Computed values

PtRh$_5$Mo$_2$ (space group Amm2, orthorhombic) / r²SCAN / interband contribution to ε$_2$ at 0.5 eV: 88 / interband contribution to ε$_2$ at 0.75 eV: 62 / interband contribution to ε$_2$ at 1 eV: 51 / interband contribution to ε$_2$ at 1.25 eV: 48 / interband contribution to ε$_2$ at 1.5 eV: 50 / interband contribution to ε$_2$ at 2 eV: 53
Sr2CaZn4Ga3 (space group P-4m2) / r²SCAN / mean Bader effective charge Q$_B$ of Sr: 1.35 e / mean Bader effective charge Q$_B$ of Ca: 1.26 e / mean Bader effective charge Q$_B$ of Zn: -0.47 e / mean Bader effective charge Q$_B$ of Ga: -0.69 e
Li$_3$MnP$_2$O$_8$ (space group C2/c, monoclinic) / r2SCAN+U shifted to the HSE06 gap / refractive index in the long-wavelength limit: 1.72 / optical permittivity ε$_{opt}$: 2.96 / refractive index at a wavelength of 589 nm: 1.75 / birefringence Δn at long wavelengths: 0.100 / birefringence at a wavelength of 589 nm: 0.116 / V$_d$: 35
Ac$_2$O$_2$Se (space group P-3m1, trigonal) / r²SCAN / CBM effective mass: 0.44 m_0
AlRhRuZr (space group F-43m, cubic) / r²SCAN / stiffness coefficient c$_{11}$: 364 GPa / stiffness coefficient c$_{12}$: 125 GPa / stiffness coefficient c$_{44}$: 98.4 GPa
Sc$_8$C$_3$O$_4$N (space group R-3m, rhombohedral) / r²SCAN / orbital-resolved DOS at E$_F$ for Sc 3d (eV⁻¹ per Sc atom): 0.22 / orbital-resolved DOS at E$_F$ for C 2p (eV⁻¹ per C atom): 0.040 / orbital-resolved DOS at E$_F$ for O 2p (eV⁻¹ per O atom): 0.022 / orbital-resolved DOS at E$_F$ for N 2p (eV⁻¹ per N atom): 0.021
CaScZrPt2 (space group I-4m2) / r²SCAN / g(E$_F$): 0.76 per eV per atom
AlIr$_3$La$_2$ (space group R-3m, rhombohedral) / r²SCAN / bulk resistivity times mean free path along the axis where the product is largest: 21.5 ×10⁻¹⁶ Ω m²
InLa$_6$Te$_5$ (space group C2/m, monoclinic) / r2SCAN+rVV10 / stiffness coefficient c$_{46}$: 23.3 GPa
MoPuPaO$_6$ (space group P-31c, trigonal) / r2SCAN+U / saturation magnetization: 0.63 T
RhAuS$_2$ (space group R-3m, rhombohedral) / r²SCAN / electric field gradient V$_{zz}$ at Rh: 5.75 ×10²¹ V/m² / rhodium electric field gradient (EFG) asymmetry parameter: 0.00 / electric field gradient V$_{zz}$ at S: 3.26 ×10²¹ V/m² / sulfur electric field gradient (EFG) asymmetry parameter: 0.00 / modulus of the sulfur nuclear quadrupole coupling e²Qq/h: 5.46 MHz / highest-frequency S NQR line: 2.73 MHz
triiron aluminide (space group Immm, orthorhombic) / r²SCAN / orbital-resolved DOS at E$_F$ for Fe 3d (eV⁻¹ per Fe atom): 0.42 / orbital-resolved DOS at E$_F$ for Al 3p (eV⁻¹ per Al atom): 0.21
Au$_5$Mg$_3$ (space group Cmmm, orthorhombic) / r²SCAN / orbital-resolved DOS at E$_F$ for Au 5d (eV⁻¹ per Au atom): 0.055
Rb₅KI₆ (space group C2/m, no. 12) / r2SCAN+rVV10 / ⟨V$_{Bader}$⟩(Rb): 30.6 Å³ / ⟨V$_{Bader}$⟩(K): 23.8 Å³ / ⟨V$_{Bader}$⟩(I): 64.4 Å³
trigonal V$_2$ErK$_3$O$_8$ / r²SCAN (remark: 4f levels left out) / pressure derivative of the band gap: 8.4 meV/GPa / computed volumetric deformation potential of the energy gap: -0.42 eV / computed direct band gap deformation potential ∂E$_g$,dir/∂ln V: -0.41 eV / B: 50.2 GPa
lead telluride (space group P6$_3$/mmc, hexagonal) / r2SCAN+rVV10 / shortest Pb–Te bond length: 3.26 Å